crystal  theory  signed vertical distance of Zn above the clean slab's top atoms [Å]  deviation of the zinc atom from the regular lattice position [Å]  closest zinc–molybdenum contact distance [Å]  q_Bader(Zn) [e]  Δr_max (host atoms) [Å]
substitutional Zn impurity at a lattice site 0.7 Å beneath the (111) surface of Mo  rev-vdW-DF2  -0.62  0.10  2.69  -0.30  0.07